Simulation summary

hybrid DFT (HSE06) run on Cs2RhF5 in P4/mmm finished: calculated band gap Eg = 2.56 eV
DFT (r2SCAN) run on cubic Be₄MoZr in F4̄3m, no. 216 finished: calculated band gap Eg = 0.00 eV